DFT results

| compound | method | energy of the lowest-lying direct excitonic state at the G₀W₀+BSE level [eV] | computed binding energy of the exciton associated with the optical gap [eV] |
|---|---|---|---|
| Ruddlesden-Popper distrontium titanate | G0W0 with the Bethe-Salpeter equation (from r²SCAN) | 3.90 | 0.42 |